Simulation summary

When an O atom (bonded to 3 In and 1 Zn at 2.02 to 2.64 Å) in low-density non-crystalline InGaZnO4 (mass density 5.24 g/cm³) (defect-free, quenched sample 3) is calculated with DFT-r2SCAN (remark: such values missed their lab check; a learned potential made the glass), the C_Q (e²qQ/h) of ¹⁷O is 2.66 MHz and the ηQ is 0.86.